First-principles data

| formula | system | functional | remark | result |
|---|---|---|---|---|
| low-density a-InGaZnO4 (ρ = 5.53 g/cm³) | In atom (neighbours O at 2.13, 2.13, 2.16 and 2.20 Å; nearest metal Zn at 2.82 Å; 3.67 Å from the defect) with the most spin in its sphere at an O vacancy holding one H (charge 0; as H on metal; the missing O was bonded to 1 In, 2 Ga and 1 Zn; nearest metals Ga at 1.8 Å, In at 2.5 Å, Ga at 2.6 Å, Zn at 2.6 Å and Zn at 3.3 Å) | LAK on r2SCAN geometries | not checked against measurements; a learned potential made the glass; it may ionize in a larger cell; the isotropic part lacks core polarization; this form is never the stable one in HSE06 | isotropic part of the ¹¹⁵In hyperfine tensor 4645 MHz; ¹¹⁵In hyperfine interaction along the principal axis of weakest coupling 4540 MHz; principal value of A(¹¹⁵In) with the second-largest magnitude 4544 MHz; ¹¹⁵In hyperfine interaction along the principal axis of strongest coupling 4849 MHz |
| reaction SiC* → C* + Si* on Al-terminated θ-CuAl2(001) | - | rev-vdW-DF2 | the saddle has no imaginary mode on a rigid slab | TS C···Si distance (bond cleavage) 2.55 Å; Bader charge on the adsorbate in the transition state (net) -3.40 e; E_ZPE(TS) − E_ZPE(IS) -0.03 eV |